Q: What does r2SCAN+U give for Ba5Pu2O12 (P-1)?
A: The calculated lowest direct bandgap is 2.34 eV and the calculated band gap with SOC is 1.87 eV.